DFT results

[transition-state theory with Eckart tunneling on ωB97M-V//ωB97X-D3(BJ)] SiCl3OCH3 + CH3OH → SiCl2(OCH3)2 + HCl (gas-phase protonolysis) (remark: this method missed its lab check on rates): base-10 logarithm of the high-pressure-limit probability of reaction per collision at 100 °C = -14.2, base-10 logarithm of the high-pressure-limit probability of reaction per collision at 200 °C = -12.4, base-10 logarithm of the high-pressure-limit probability of reaction per collision at 300 °C = -11.3, base-10 logarithm of the high-pressure-limit probability of reaction per collision at 400 °C = -10.5
[transition-state theory with Eckart tunneling on ωB97M-V//ωB97X-D3(BJ)] RhCl(CO)2 + SiF4 → RhF(CO)2 + SiClF3 (gas-phase ligand exchange) (remark: not checked against measurements; in ωB97M-V at 300 °C it's limited by the products' separation, so only an upper bound; overstated, as the saddle lies below the reactants): base-10 logarithm of the high-pressure-limit probability of reaction per collision at 100 °C = -15.7, base-10 logarithm of the high-pressure-limit probability of reaction per collision at 200 °C = -12.2, base-10 logarithm of the high-pressure-limit probability of reaction per collision at 300 °C = -9.9, base-10 logarithm of the high-pressure-limit probability of reaction per collision at 400 °C = -8.3
[transition-state theory with Eckart tunneling on ωB97M-V//ωB97X-D3(BJ)] MoI4 + N2H4 → Mo(NH2NH)I3 + HI (gas-phase protonolysis) (remark: this method missed its lab check on rates): base-10 logarithm of the high-pressure-limit probability of reaction per collision at 100 °C = -3.4, base-10 logarithm of the high-pressure-limit probability of reaction per collision at 200 °C = -3.7, base-10 logarithm of the high-pressure-limit probability of reaction per collision at 300 °C = -3.8, base-10 logarithm of the high-pressure-limit probability of reaction per collision at 400 °C = -3.9
[transition-state theory with Eckart tunneling on ωB97M-V//ωB97X-D3(BJ)] Sn(CH3)4 + BH3 → SnH(CH3)3 + BH2CH3 (gas-phase ligand exchange) (remark: not checked against measurements): base-10 logarithm of the high-pressure-limit probability of reaction per collision at 100 °C = -6.4, base-10 logarithm of the high-pressure-limit probability of reaction per collision at 200 °C = -5.8, base-10 logarithm of the high-pressure-limit probability of reaction per collision at 300 °C = -5.4, base-10 logarithm of the high-pressure-limit probability of reaction per collision at 400 °C = -5.0
[transition-state theory with Eckart tunneling on ωB97M-V//ωB97X-D3(BJ)] the gas-phase protolysis SiH2ClN(CH3)2 + HCl → SiHCl2N(CH3)2 + H2 (remark: this method missed its lab check on rates): base-10 logarithm of the high-pressure-limit probability of reaction per collision at 100 °C = -22.1, base-10 logarithm of the high-pressure-limit probability of reaction per collision at 200 °C = -18.2, base-10 logarithm of the high-pressure-limit probability of reaction per collision at 300 °C = -15.7, base-10 logarithm of the high-pressure-limit probability of reaction per collision at 400 °C = -13.9
[transition-state theory with Eckart tunneling on ωB97M-V//ωB97X-D3(BJ)] the gas-phase ligand exchange NiHCl + SiH4 → NiH2 + SiH3Cl (remark: not checked against measurements): base-10 logarithm of the high-pressure-limit probability of reaction per collision at 100 °C = -10.7, base-10 logarithm of the high-pressure-limit probability of reaction per collision at 200 °C = -9.1, base-10 logarithm of the high-pressure-limit probability of reaction per collision at 300 °C = -8.1, base-10 logarithm of the high-pressure-limit probability of reaction per collision at 400 °C = -7.3
[transition-state theory with Eckart tunneling on ωB97M-V//ωB97X-D3(BJ)] SiH3I + AlH3 → SiH4 + AlH2I (gas-phase ligand exchange) (remark: not checked against measurements): base-10 logarithm of the high-pressure-limit probability of reaction per collision at 100 °C = -5.0, base-10 logarithm of the high-pressure-limit probability of reaction per collision at 200 °C = -4.7, base-10 logarithm of the high-pressure-limit probability of reaction per collision at 300 °C = -4.4, base-10 logarithm of the high-pressure-limit probability of reaction per collision at 400 °C = -4.2
[transition-state theory with Eckart tunneling on ωB97M-V//ωB97X-D3(BJ)] BBr3 + CH3CH(CH3)OH → BBr2OCH(CH3)2 + HBr (gas-phase protonolysis) (remark: this method missed its lab check on rates): base-10 logarithm of the high-pressure-limit probability of reaction per collision at 100 °C = -5.9, base-10 logarithm of the high-pressure-limit probability of reaction per collision at 200 °C = -5.9, base-10 logarithm of the high-pressure-limit probability of reaction per collision at 300 °C = -5.9, base-10 logarithm of the high-pressure-limit probability of reaction per collision at 400 °C = -5.9
[transition-state theory with Eckart tunneling on ωB97M-V//ωB97X-D3(BJ)] the gas-phase protolysis TaH3Cp2 + CH3SH → TaH3(CH3S)Cp + CpH (remark: this method missed its lab check on rates; part of the path wasn't followed, so the barrier may be higher): base-10 logarithm of the high-pressure-limit probability of reaction per collision at 100 °C = -29.7, base-10 logarithm of the high-pressure-limit probability of reaction per collision at 200 °C = -24.5, base-10 logarithm of the high-pressure-limit probability of reaction per collision at 300 °C = -21.1, base-10 logarithm of the high-pressure-limit probability of reaction per collision at 400 °C = -18.6
[transition-state theory with Eckart tunneling on ωB97M-V//ωB97X-D3(BJ)] SiH(CH2CH3)(CH3)2 + Zn(C2H5)2 → SiH(CH2CH3)2(CH3) + Zn(C2H5)(CH3) (gas-phase ligand exchange) (remark: not checked against measurements): base-10 logarithm of the high-pressure-limit probability of reaction per collision at 100 °C = -33.6, base-10 logarithm of the high-pressure-limit probability of reaction per collision at 200 °C = -28.2, base-10 logarithm of the high-pressure-limit probability of reaction per collision at 300 °C = -24.6, base-10 logarithm of the high-pressure-limit probability of reaction per collision at 400 °C = -22.0
[transition-state theory with Eckart tunneling on ωB97M-V//ωB97X-D3(BJ)] the gas-phase reaction Ru(C2H5)Cp(CO)2 + SiCl(OSiH3)3 → Ru(C2H5)Cl(CO)2 + Si(OSiH3)3(cyclo[CHCHCHCHCH]), second reactant: a molecular model of a chloride; surface modeled: silica (remark: not checked against measurements): base-10 logarithm of the high-pressure-limit probability of reaction per collision at 100 °C = -36.4, base-10 logarithm of the high-pressure-limit probability of reaction per collision at 200 °C = -30.4, base-10 logarithm of the high-pressure-limit probability of reaction per collision at 300 °C = -26.5, base-10 logarithm of the high-pressure-limit probability of reaction per collision at 400 °C = -23.7
[transition-state theory with Eckart tunneling on ωB97M-V//ωB97X-D3(BJ)] the gas-phase protolysis B(CH3)3 + HI → BI(CH3)2 + CH4 (remark: this method missed its lab check on rates): base-10 logarithm of the high-pressure-limit probability of reaction per collision at 100 °C = -14.9, base-10 logarithm of the high-pressure-limit probability of reaction per collision at 200 °C = -12.6, base-10 logarithm of the high-pressure-limit probability of reaction per collision at 300 °C = -11.1, base-10 logarithm of the high-pressure-limit probability of reaction per collision at 400 °C = -10.0